Simulation summary

compound, symmetry, method, computed band gap [eV]
Nb3Ta2Mo2, R-3m, HISS, 0.00